Simulation summary

| crystal | symmetry | theory | volume per atom [A^3/atom] |
|---|---|---|---|
| CCu2Ta2 | R-3m, rhombohedral | r2SCAN | 13.5 |